First-principles data

- In4GeS3 [No. 59], (100) facet, 5.5 Å thick film: GGA-PBEsol theoretical bandgap energy 0.6 eV
- TaNb4Fe [No. 12]: r²SCAN theoretical bandgap energy 0.0 eV
- YHfPt4Ga2 [No. 187], (11-20) facet, 8.6 Å thick film: HSE theoretical bandgap energy 0.0 eV
- ScPt2In [No. 123]: HSE theoretical bandgap energy 0.0 eV